Simulation summary

NbW2CrP2 [P4mm] / r2SCAN / calculated band gap: 0.00 eV
Hf2CSi [Pmn21, #31] / PBE / calculated band gap: 0.00 eV
Li5In4 [P-3m1] / r²SCAN+rVV10 / density of states within about 0.4 eV of the Fermi level: 0.165 states/eV per atom
pyrite-type PtP2 [Pa-3, #205], neutral Li at an interstitial site, simulation box of 24 atoms / revTPSS / calculated widest gap near the Fermi level: 1.003 eV / calculated gap between filled and empty levels: 0.000 eV
NaZnSb [P4/nmm, #129] / r2SCAN / formation energy: -0.41 eV per atom
CrB-type YGe [Cmcm] / PBEsol / volume: 22.5 Å³ per atom
Ru2PAs [Pmc21], (010) surface, 6.5 Å film / PBEsol / work function: 4.07 eV
Al5PAs4 [Imm2, #44] / PBEsol / calculated band gap: 1.30 eV
Tl2HF, 2D form / PET-MAD-S 1.6 (machine-learned potential) (remark: doubtful: the cell and its end members may not have kept one structure) / energy of mixing from TlF and TlH as such sheets: 26.70 meV/atom
SnGeSSe, 2D form / PBE / formation energy: -0.32 eV per atom
NbSnS4 [P3m1, #156], Fe atom occupying a Nb lattice site, site fraction 1/4 / rev-vdW-DF2 (remark: doubtful) / density of states within about 0.4 eV of the Fermi level: 0.227 states/eV per atom
BaSc4Si3 [P4/mmm, #123], neutral Si monovacancy (5-fold site), 32-atom supercell, referenced to the pure elements / PBE / formation energy: 2.51 eV